DFT-PBEsol gives Mg2Y3Al (P-3m1) (remark: without LO-TO splitting) a highest phonon wavenumber at q = 0 (without LO–TO splitting) of 242 1/cm.